1. Mg₂TeSe (P4̄m2): HSE06 theoretical E_g^dir 2.84 eV
2. CsCd₄Al₅Te₁₂ (P1): HSE06+D3 theoretical E_g^dir 2.74 eV, theoretical E_g (with SOC) 2.50 eV, density 5.31 g/cm³, decomposition energy ΔE_d (compound minus competing phases) -8 meV atom⁻¹
3. Li₂GaAlTe₂Se₂ (Pc): HSE06+D3 theoretical E_g^dir 3.01 eV, theoretical E_g (with SOC) 2.69 eV, density 4.38 g/cm³, decomposition energy ΔE_d (compound minus competing phases) 36 meV atom⁻¹
4. TlLa₂O₂ (I4/mmm): HSE06 theoretical E_g^dir 0.34 eV
5. Ta₂WO₈ (Cmm2): HSE06 theoretical E_g^dir 3.24 eV
6. KNaAl₂Si₂Te₂Se₆ (P1): HSE06 theoretical E_g^dir 2.62 eV, theoretical E_g (with SOC) 2.62 eV
7. InTa4Se8 (R3m): HSE06 theoretical E_g^dir 0.87 eV
8. MgZnSnO4 (P4122): HSE06 theoretical E_g^dir 4.18 eV
9. Cs₂AsSe₂ (P2₁/c): r2SCAN+rVV10 theoretical E_g^dir 2.04 eV, theoretical E_g (with SOC) 1.97 eV
10. bismuth diselenide (BiSe₂) (C2/m): HSE06 theoretical E_g^dir 1.30 eV
11. arsenic pentoxide (As₂O₅) (Pnma): HSE06 theoretical E_g^dir 2.99 eV
12. yttrium oxysulfate (Y₂O₂(SO₄)) (C2/c): HSE06 theoretical E_g^dir 7.07 eV, theoretical E_g (with SOC) 7.00 eV
13. Sr₃Nb₆Cl₂F₁₈ (P3̄m1): r2SCAN theoretical E_g^dir 1.55 eV
14. BiCoS (P2₁3): HSE06 theoretical E_g^dir 1.08 eV
15. Ba4Sc2Zr2O11 (P4/mmm): HSE06 theoretical E_g^dir 3.22 eV
16. PtGa₅Al₃O₁₄ (P1): r2SCAN theoretical E_g^dir 2.63 eV